m-ZrO2, Os-for-Zr substitution (OsZr), charge -1, spin 1/2, about C1 symmetry, nucleus: Zr with 7 O at 2.06 to 2.26 Å, 3.19 Å from the atom with the most spin by HSE06 (remark: hardly checked against measurements for such a metal; the isotropic part lacks core polarization) => anisotropic component (A∥ − A_iso)/2 of the ⁹¹Zr hyperfine tensor -0.60 MHz